## 4H-SiC (#186), pair made of fluorine at an interstitial site and a boron dopant on a silicon site, ground-state structure at each charge state q
HSE06 hybrid DFT results
remark: the pair may not be bound; its two charges lie on unlike sites or axes; not checked against measurements
transition level above the valence band top at a hydrostatic volume change of -1.5% (0/-2): 2.189 eV
transition level above the valence band top at a hydrostatic volume change of +1.5% (0/-2): 2.206 eV
transition level above the valence band top at -2% biaxial strain in the (001) plane (0/-2): 2.354 eV
transition level above the valence band top at +2% biaxial strain in the (001) plane (0/-2): 1.872 eV
transition level above the valence band top at -1% strain under uniaxial stress along [100] in the most favourable orientation (0/-2): 2.183 eV
transition level above the valence band top at +1% strain under uniaxial stress along [100] in the most favourable orientation (0/-2): 2.120 eV

## baddeleyite-type HfO2, pair made of a fluorine dopant on an oxygen site and a fluorine dopant on an oxygen site, ground-state structure at each charge state q
HSE06 hybrid DFT results
remark: the pair may not be bound; not checked against measurements
transition level above the valence band top at a hydrostatic volume change of -1.5% (+2/0): 5.201 eV
transition level above the valence band top at a hydrostatic volume change of +1.5% (+2/0): 5.276 eV
transition level above the valence band top at -2% biaxial strain in the (001) plane (+2/0): 5.254 eV
transition level above the valence band top at +2% biaxial strain in the (001) plane (+2/0): 5.272 eV
transition level above the valence band top at -1% strain under uniaxial stress along [100] (+2/0): 5.218 eV
transition level above the valence band top at +1% strain under uniaxial stress along [100] (+2/0): 5.247 eV